Simulation summary

crystal; case; theory; result
substitutionally Sb-doped Σ5 (310)[001] symmetric tilt GB in fcc Cu; one Sb atom per 0.20 nm² of boundary, pulled along its normal at 0 K with the lateral lattice held, 40-site bicrystal 3.6 Å across at its narrowest with boundaries 12 Å apart, strain counted from the clean bicrystal's length, tension positive; r²SCAN; "normal stress (at 0% strain) -6.0 GPa; normal stress (at 3% strain) -0.3 GPa; normal stress (at 6% strain) 4.6 GPa; normal stress (at 9% strain) 8.5 GPa; normal stress (at 12% strain) 11.5 GPa; normal stress (at 15% strain) 12.6 GPa"
perfect crystal of bcc Mo; pulled normal to (310) at 0 K with the lateral lattice held and no shear, in its smallest cell, which allows no slip, tension positive; GGA-PBEsol; "normal stress (at 31.5% strain) 42.5 GPa; normal stress (at 33% strain) 42.5 GPa; normal stress (at 36% strain) 42.4 GPa; normal stress (at 39% strain) 42.4 GPa"
interstitial O at the Σ9 (114)[1-10] symmetric tilt grain boundary in bcc W; one O atom per 0.21 nm² of boundary, pulled along its normal at 0 K with the lateral lattice held, 34-site bicrystal 4.5 Å across at its narrowest with boundaries 13 Å apart, strain counted from the clean bicrystal's length, tension positive; RPBE; "normal stress (at 0% strain) -6.7 GPa; normal stress (at 3% strain) 5.8 GPa; normal stress (at 6% strain) 15.6 GPa; normal stress (at 9% strain) 20.0 GPa; normal stress (at 12% strain) 23.1 GPa; normal stress (at 13.5% strain) 24.2 GPa"